Q: What does HSE06 give for Lu2Ga2P2SbAs (P2)?
A: The energy of formation is -0.58 eV/atom.

Q: What does HSE06 give for LaNaOTe (P4/nmm)?
A: The energy of formation is -2.32 eV/atom.

Task: estimate the BEEF-vdW result for Sn3ZrS7Te (P3m1) (remark: doubtful: it relaxed to a cell whose proportions differ from the given one's by over 8%).
Answer: energy of formation -0.64 eV/atom

Q: What does r2SCAN give for SrCuGe (strontium copper germanide) (I41md)?
A: The energy of formation is -0.45 eV/atom.

Q: What does PBEsol give for RbMgAgTe2 (I-4m2)?
A: The energy of formation is -0.75 eV/atom.

Q: What does LDA give for SrTiF6 (strontium titanium fluoride) (R-3m)?
A: The energy of formation is -3.85 eV/atom.

Task: estimate the PBEsol result for ZrAuGe (zirconium gold germanide) (P-6m2).
Answer: energy of formation -0.59 eV/atom

Task: estimate the PET-MAD-S 1.6 (machine-learned potential) result for MgHf2Sn intermetallic (P4/mmm).
Answer: energy of formation -0.21 eV/atom

Q: What does HSE06 give for SrSe2 (I4/mmm) (remark: doubtful: it includes the strain energy of another functional's geometry)?
A: The energy of formation is -1.38 eV/atom.

Task: estimate the HSE06 result for Pt6CuSb (platinum copper antimonide) (Fm-3m).
Answer: energy of formation -0.28 eV/atom

Task: estimate the RPA@r2SCAN result for Pt2CuAl intermetallic (Cmmm).
Answer: energy of formation -0.69 eV/atom

Task: estimate the PET-OMAD-S (machine-learned potential) result for AgAlSeTe (I212121).
Answer: energy of formation -0.41 eV/atom

Task: estimate the BLYP result for Lu6WO12 (R-3) (remark: doubtful: it includes the strain energy of another functional's geometry).
Answer: energy of formation -3.45 eV/atom

Task: estimate the TM result for Y2RuPdZn (Imm2) (remark: doubtful: it includes the strain energy of another functional's geometry).
Answer: energy of formation -0.51 eV/atom

Task: estimate the r2SCAN+D3(BJ) result for Sr3AsCl3 (Pm-3m).
Answer: energy of formation -2.40 eV/atom

Q: What does vdW-DF2 give for PbSn4Se5 (lead tin selenide) (R-3m)?
A: The energy of formation is -0.51 eV/atom.